DFT results

MgLaAg2 (R-3m, rhombohedral) by r2SCAN meta-GGA → electronic DOS in a window of about ±0.2 eV centered on the Fermi energy 0.771 states/eV per atom, mean Fermi speed 4.665 10⁵ m/s, shear modulus (VRH average) 21.21 GPa, Young's modulus (Voigt–Reuss–Hill average) 56.51 GPa, C11 94.31 GPa, C12 46.04 GPa
V2AlC MAX phase (P63/mmc), -1.5% biaxial strain in the (10-10) plane, other dimensions held by r2SCAN meta-GGA → electronic DOS in a window of about ±0.2 eV centered on the Fermi energy 0.519 states/eV per atom, strain-induced change in total energy 7.680 meV/atom, mean in-plane stress (negative in compression) -7.337 GPa
MnZnSi (I4/mmm, tetragonal) by optB86b-vdW → electronic DOS in a window of about ±0.2 eV centered on the Fermi energy 0.654 states/eV per atom, spin polarisation near the Fermi level -29.70 %, maximum spin magnetic moment on a single atom 0.402 Bohr magnetons
Gd3AlC (Pm-3m), -3.6% biaxial strain in the (001) plane, other dimensions held by HSE06 hybrid DFT → electronic DOS in a window of about ±0.2 eV centered on the Fermi energy 0.284 states/eV per atom, spin polarisation near the Fermi level -6.50 %, maximum spin magnetic moment on a single atom 7.031 Bohr magnetons, strain-induced change in total energy 42.25 meV/atom, mean in-plane stress (negative in compression) -8.318 GPa
IrPdCuGa (F-43m, cubic), (001)-plane biaxial strain: +2% by rev-vdW-DF2 → electronic DOS in a window of about ±0.2 eV centered on the Fermi energy 0.340 states/eV per atom, mean Fermi speed 5.845 10⁵ m/s, strain-induced change in total energy 6.034 meV/atom, mean in-plane stress (negative in compression) 3.513 GPa
Ga3In2Bi5 (I-4m2, tetragonal) by vdW-DF2 → electronic DOS in a window of about ±0.2 eV centered on the Fermi energy 0.243 states/eV per atom
CaFe2Al3 (P4/mmm, tetragonal), sheared by +2.25% between the [110] and [001] axes by r2SCAN meta-GGA → electronic DOS in a window of about ±0.2 eV centered on the Fermi energy 0.502 states/eV per atom, spin polarisation near the Fermi level -31.37 %, maximum spin magnetic moment on a single atom 2.424 Bohr magnetons, strain-induced change in total energy 1.350 meV/atom, shearing stress (τ) 1.290 GPa
Ti3InB4 (Pmmm, orthorhombic), cell parameters taken from Sc3InB4 by DFT (PBEsol) → electronic DOS in a window of about ±0.2 eV centered on the Fermi energy 0.426 states/eV per atom